Calculated properties

## Se2Si [#14]
PBE0 results
theoretical smallest direct gap: 4.188 eV

## Cu4Sn2Sr [#140], under biaxial strain of -1.2% in the (001) plane
GGA-PBEsol results
density of states within about 0.4 eV of the Fermi level: 0.276 states/eV per atom
energy relative to the unstrained cell: 2.082 meV/atom
mean in-plane stress, positive in tension: -1.844 GPa

## HfMn4Zr [#216], moments aligned ↑↑↓↓
r2SCAN meta-GGA results
density of states within about 0.2 eV of the Fermi level: 0.769 states/eV per atom

## AgCu2Hf3Zn3 [#189]
GGA-PBEsol results
density: 11.14 g/cm³
mean distance to the nearest neighbour: 2.601 Å
lattice constant a: 6.945 Å
lattice constant c: 3.449 Å
mean distance from the Ag site to its 9 nearest neighbours: 2.670 Å

## 4H-S2Sn, ε_[11-20] = -2%, uniaxial
MACE-MPA-0+D3(BJ) (machine-learned potential) results
energy relative to the unstrained cell: 3.563 meV/atom
uniaxial stress, positive in tension: -2.591 GPa

## As2SeW2 [#166]
DFT-LDA results
remark: doubtful: it includes the strain energy of another functional's geometry
formation energy: 0.24 eV per atom

## Hf4MnRh3 [P4/mmm], +2.4% uniaxial strain along [110], other dimensions held
r2SCAN-L results
density of states within about 0.2 eV of the Fermi level: 0.590 states/eV per atom

## AlHf7N2 [#225]
GGA-PBEsol results
bulk modulus: 162 GPa